Computed values

Ir$_2$Ni$_5$Ga in Fmmm by PBEsol -> lattice constant a 5.148 Å, lattice constant b 7.130 Å, unit-cell edge length c 10.23 Å, volumetric mass density 13.22 g/cc, average nearest-neighbor distance 2.512 Å, min. internuclear distance 2.496 Å
YTi$_2$Rh$_3$ in P4/mmm by r2SCAN -> lattice constant a 3.090 Å, unit-cell edge length c 10.36 Å, volumetric mass density 8.283 g/cc, average nearest-neighbor distance 2.687 Å, min. internuclear distance 2.577 Å